Computed values

r2SCAN run on C₆H₁₇AsN₂O₅ (P1̄) finished: mean electron mass = 0.86 m_e
r2SCAN+rVV10 run on SrPtO₃ (P6₃/mmc) finished: mean electron mass = 0.86 m_e
r2SCAN run on MgCuAgI₄ (Aem2) finished: mean electron mass = 0.26 m_e
r2SCAN+D4 run on C₉H₃Cl₂NO₂S (C2/c), at p = 4.5 GPa finished: mean electron mass = 3.19 m_e
rVV10 run on C4H12Br4FeAs (F-43m), +1.5% shear strain between [001] and [110] (remark: doubtful) finished: mean electron mass = 8.36 m_e
r2SCAN run on Mg₄PbSiO₈ (P3m1) finished: mean electron mass = 0.49 m_e
r2SCAN+D3(BJ) run on WSI₄ (P1̄) (remark: doubtful) finished: mean electron mass = 1.91 m_e
r2SCAN+D3(BJ) run on GaBr₂I (C2/m), at p = 2 GPa finished: mean electron mass = 0.55 m_e